Within HSE06 hybrid DFT, chalcopyrite copper gallium ditelluride (I4̄2d) (uniaxially strained by -3% along [110]) is found to have an a-axis lattice constant of 5.974 Å, a unit-cell parameter c of 12.22 Å, a mass density of 5.919 g/cm3, a mean distance to the closest neighbouring atom of 2.587 Å, a smallest first-neighbour distance of tellurium of 2.574 Å and a maximum first-shell Te–neighbour separation r_max of 2.641 Å. Experiment gives unstrained CuGaTe2 (I-42d) a = 6.023, c = 11.94 Å. Experiment gives unstrained CuGaTe2 (chalcopyrite, I-42d) a density of 5.99 g/cm³.
Within r2SCAN meta-GGA, Pd₇Sn (Fm3̄m) is found to have an a-axis lattice constant of 7.908 Å, a mass density of 11.60 g/cm3 and a mean distance to the closest neighbouring atom of 2.796 Å.
Within DD-r2SCANH, HfW₂O₈ (hafnium tungstate) (P3̄m1) (biaxial ε_∥ = -0.8%, (0001) plane) is found to have a computed minimum vertical band gap of 6.852 eV.
Within SOGGA, PbTe (lead monotelluride) (P2₁/m) (at p = 1.5 GPa) (remark: doubtful) is found to have a one-third of the trace of the high-frequency dielectric tensor of 30.41 and a n_∞ (orientational average) of 5.515. In the lab, PbTe (Fm-3m) at ambient pressure shows a refractive index of 5.7 (infrared). In the lab, PbTe (rock-salt, Fm-3m) at ambient pressure shows an electronic permittivity of 32.6.
Ca₂FeO₂F₂ (I4/mmm) was studied in HSE03, where its lowest optical phonon frequency at Γ (imaginary shown as negative) equals 115.5 cm⁻¹.
Within rVV10, ZrPbPtS₆ (P3m1) is found to have a lowest optical phonon frequency at Γ (imaginary shown as negative) of 21.21 cm⁻¹.
Within rev-vdW-DF2, WMoS₃Se (P3m1) (uniaxially strained by +1.2% along [0001]) (remark: without LO-TO splitting) is found to have a highest Γ-point phonon frequency of 454 cm⁻¹.
CaCuF₆ (R3̄) (biaxial ε_∥ = +0.8%, (0001) plane) was studied in WC (remark: doubtful: the average over energy may be far from the value at the Fermi level itself, and can even change the other way), where its density of electronic states g(E) within roughly 0.2 eV on either side of the Fermi level equals 0.656 states/eV per atom.
Within revPBE0, Hf2SnGeO8 (Cmm2) is found to have a computed minimum vertical band gap of 5.076 eV.
KNa₂CdH₅ (Immm) (at the lattice parameters of KNa₂MgH₅) was studied in r2SCAN+D4, where its lowest optical phonon frequency at Γ (imaginary shown as negative) equals 71.01 cm⁻¹, its one-third of the trace of the high-frequency dielectric tensor equals 3.752 and its n_∞ (orientational average) equals 1.937.
LaLuCo₂Si₂ (Imma) (uniaxially strained by +1.2% along [100]) was studied in r2SCAN meta-GGA, where its density of electronic states g(E) within roughly 0.4 eV on either side of the Fermi level equals 0.509 states/eV per atom, its energy difference ΔE with respect to the unstrained lattice equals 1.776 meV atom⁻¹ and its σ_uniaxial (tensile > 0) equals 2.262 GPa.
Within mBEEF, Ti₃Au₂NiGaAl₂ (Amm2) is found to have a density of electronic states g(E) within roughly 0.2 eV on either side of the Fermi level of 0.698 states/eV per atom.